First-principles data

According to optB88-vdW, a neutral selenium vacancy defect in ordered ZnSe0.5Te0.5 (space group No. 160) (28-atom supercell, referenced to the pure elements) (remark: doubtful: it includes the strain energy of another functional's geometry) has an E_f of 3.0 eV.

According to MACE-MPA-0 (machine-learned potential), a neutral oxygen vacancy defect (site 8 of 8) in cadmium zinc aluminum oxide CdZnAl4O8 (space group No. 8) (28-atom supercell, referenced to the pure elements) has an E_f of 3.0 eV.

At the PBEsol level, a neutral antimony-on-aluminum antisite defect (site 2 of 2) in Al3 As2 Ga1 Sb2 (space group No. 38) (32-atom supercell, referenced to the pure elements) shows an E_f of 2.0 eV.

At the rVV10 level, a neutral sulfur-on-antimony antisite defect in Mn1 S3 Sb1 (space group No. 148) (30-atom supercell, referenced to the pure elements) shows an E_f of 1.1 eV.

At the PBE+D3 level, the neutral hydrogen interstitial in α-Ga4GeO8 (26-atom supercell, referenced to the pure elements) (remark: doubtful: it includes the strain energy of another functional's geometry) shows an E_f of 1.1 eV.

At the PBE level, a neutral titanium vacancy defect (3-fold site) in titanium tantalum aluminum carbide Ti3Ta3Al2C4 (space group No. 164) (48-atom supercell, referenced to the pure elements) (remark: doubtful: it includes the strain energy of another functional's geometry) shows an E_f of 5.0 eV.

According to PBE, a neutral germanium vacancy defect (site 2 of 2) in C1 Ge2 Si3 (space group No. 156) (24-atom supercell, referenced to the pure elements) (remark: doubtful: it includes the strain energy of another functional's geometry) has an E_f of 0.6 eV.

According to PBE, the neutral lithium interstitial in N2 O1 Si1 Ti1 (space group No. 9) (30-atom supercell, referenced to the pure elements) has an E_f of -0.8 eV.

According to PBE, a neutral selenium-on-tellurium antisite defect (next to 1 Bi and 2 In) in a sheet of Bi2 In1 Sb1 Se3 Te3 (20-atom supercell, referenced to the pure elements) has an E_f of -0.3 eV.

According to PBEsol, a neutral N interstitial in bcc Fe (space group Im-3m) (32-atom cell, from the pure elements) has an E_f of 0.1 eV.

According to PBEsol, a neutral oxygen vacancy defect (next to 1 Mg and 3 Ti) in magnesium titanium oxide Mg2Ti3O8 (space group No. 186) (26-atom supercell, referenced to the pure elements) has an E_f of 6.3 eV.

According to SevenNet-l3i5 (machine-learned potential), a neutral aluminum vacancy defect (next to 8 Al and 4 Ta) in ordered Ta0.5Nb0.5Al3 (space group No. 123) (32-atom supercell, referenced to the pure elements) has an E_f of 1.9 eV.

According to LDA, a neutral scandium vacancy defect in ordered Sc0.5Al0.5N (space group No. 156) (36-atom supercell, referenced to the pure elements) (remark: doubtful: it includes the strain energy of another functional's geometry) has an E_f of 10.9 eV.

At the MACE-MPA-0+D3(BJ) (machine-learned potential) level, a neutral S-on-Se antisite (next to 3 Sn) in TiSn3S6Se2 (space group Cm) (24-atom cell, from the pure elements) shows an E_f of -0.2 eV.

At the MACE-MPA-0+D3(BJ) (machine-learned potential) level, a neutral indium vacancy defect (site 2 of 3) in ordered In0.75Ga0.25Se (space group No. 156) (32-atom supercell, referenced to the pure elements) shows an E_f of 2.2 eV.

At the PBEsol level, a neutral indium-on-magnesium antisite defect in magnesium indium aluminum oxide MgInAlO4 (space group No. 160) (28-atom supercell, referenced to the pure elements) shows an E_f of 4.3 eV.